## GdCuZn<sub>2</sub> (space group Cmcm, orthorhombic)
r2SCAN results
nearest neighbours (Cu–Zn): 2.54 Å
nearest neighbours (Gd–Cu): 2.79 Å

## Ir2Ge5 (space group C2/c)
r2SCAN results
nearest neighbours (Ir–Ge): 2.49 Å

## Na<sub>2</sub>BSO<sub>4</sub>F<sub>3</sub> (space group P-1, triclinic)
r2SCAN results
nearest neighbours (B–F): 1.38 Å
nearest neighbours (S–O): 1.45 Å
nearest neighbours (B–O): 1.48 Å
nearest neighbours (Na–F): 2.29 Å
nearest neighbours (Na–O): 2.32 Å

## TlPm(SeO4)2 (space group C2/m)
r2SCAN results
nearest neighbours (Se–O): 1.61 Å
nearest neighbours (Pm–O): 2.31 Å
nearest neighbours (Tl–O): 2.95 Å

## Hf<sub>4</sub>C<sub>2</sub>Se (space group R-3m, rhombohedral)
r2SCAN results
nearest neighbours (Hf–C): 2.25 Å
nearest neighbours (Hf–Se): 2.78 Å

## LaYMg (space group Cmcm, orthorhombic)
r2SCAN results
nearest neighbours (Y–Mg): 3.32 Å
nearest neighbours (La–Mg): 3.40 Å

## Mg<sub>2</sub>Ni<sub>3</sub>Cu (space group R-3m, rhombohedral)
r2SCAN results
nearest neighbours (Ni–Ni): 2.40 Å
nearest neighbours (Ni–Cu): 2.41 Å
nearest neighbours (Mg–Ni): 2.81 Å

## Y<sub>8</sub>C<sub>3</sub>O<sub>2</sub> (space group C2/m, monoclinic)
r2SCAN results
nearest neighbours (Y–O): 2.38 Å
nearest neighbours (Y–C): 2.43 Å

## Mg<sub>5</sub>Rh<sub>6</sub>Ga (space group Immm, orthorhombic)
r2SCAN results
nearest neighbours (Rh–Ga): 2.59 Å
nearest neighbours (Mg–Rh): 2.64 Å

## C<sub>7</sub>H<sub>6</sub>OS (space group P-1, triclinic)
r2SCAN+rVV10 results
nearest neighbours (C–H): 1.08 Å
nearest neighbours (C–O): 1.22 Å
nearest neighbours (C–C): 1.38 Å
nearest neighbours (C–S): 1.71 Å

## Sr<sub>3</sub>Pt<sub>4</sub>Zn<sub>4</sub> (space group Immm, orthorhombic)
r2SCAN results
nearest neighbours (Pt–Zn): 2.50 Å
nearest neighbours (Sr–Zn): 3.28 Å
nearest neighbours (Sr–Pt): 3.29 Å

## Np<sub>2</sub>Tc<sub>3</sub>Ge<sub>4</sub> (space group P2<sub>1</sub>/c, monoclinic)
r2SCAN results
nearest neighbours (Tc–Ge): 2.52 Å
nearest neighbours (Np–Tc): 2.96 Å

## Cs6At2Br3 (space group C2/m)
r2SCAN+rVV10 results
nearest neighbours (Cs–Br): 3.62 Å
nearest neighbours (Cs–At): 3.87 Å

## Mg<sub>8</sub>Pd<sub>2</sub>Si (space group C2/m, monoclinic)
r2SCAN results
nearest neighbours (Mg–Pd): 2.67 Å
nearest neighbours (Mg–Si): 2.72 Å

## Ba<sub>2</sub>MgGa (space group Cmcm, orthorhombic)
r2SCAN results
nearest neighbours (Mg–Ga): 2.85 Å
nearest neighbours (Ba–Ga): 3.60 Å

## Ni<sub>2</sub>InAs (space group Pbcm, orthorhombic)
r2SCAN results
nearest neighbours (Ni–As): 2.34 Å
nearest neighbours (Ni–In): 2.63 Å